Simulation summary

| compound | space group | system | theory | remark | result |
|---|---|---|---|---|---|
| Ba2ZrGeO6 | Fm-3m | - | HSE06 | - | calculated width of the largest electronic gap close to E_F 5.684 eV; calculated E_LUMO − E_HOMO 5.684 eV |
| Y2MnPt3Si4 | P-4m2 | Mg substituting for Mn, 1 in 4 | HSE06 | - | DOS near E_F (about ±0.4 eV) 0.284 states/eV per atom; spin polarisation near the Fermi level 1.87 %; total spin moment per cell 11.73 μ_B; maximum local spin moment 4.070 μ_B |
| tetragonal La1 N1 Rh2 Si2 (100) | I4/mmm | 6.0 Å thick | SOGGA | - | work function 3.88 eV |
| monoclinic Ca1 O6 V2 (001) | C2/c | 8.3 Å thick | MS-PBEl | - | IP 6.80 eV |
| monoclinic Cd5 S6 Zn1 | Pm | aluminum-on-cadmium substitution (Al_{Cd}) (site 1 of 5), sublattice concentration 1/20 | HSE06 | - | calculated width of the largest electronic gap close to E_F 2.103 eV; calculated E_LUMO − E_HOMO 0.000 eV |
| tetragonal N3 Y4 (100) | I4/mmm | 4.9 Å thick | PBEsol | - | calculated band-gap energy 0.00 eV |
| monoclinic Pb6 S1 Se5 | C2/m | - | HSE06 | - | calculated band-gap energy 0.81 eV |
| rhombohedral Bi1 Sb2 Sc1 Te6 | R3m | hafnium-on-bismuth substitution (Hf_{Bi}), sublattice concentration 1/4 | rVV10 | doubtful: the moment doesn't fit the electron count, so bands are partly filled on this k-mesh | calculated width of the largest electronic gap close to E_F 0.516 eV; calculated E_LUMO − E_HOMO 0.000 eV |
| monoclinic Ca1 Cu1 Sc1 Se3 (010) | P2₁/m | 7.7 Å thick | r2SCAN+D3(BJ) | - | E_surf 0.95 J m⁻² |
| InAl2C | P63/mmc | (10-10) surface, 13.5 Å film | HISS | - | work function 3.55 eV |
| tetragonal Ge2 Nb2 Ta1 (100) | P4/mbm | 10.2 Å thick | HSE06 | doubtful: it includes the strain energy of another functional's geometry | E_surf 2.28 J m⁻² |
| Pd4Au2Cu5 | C2/m | (100) surface, 19.2 Å film | PET-OMat-S (machine-learned potential) | - | E_surf 1.51 J m⁻² |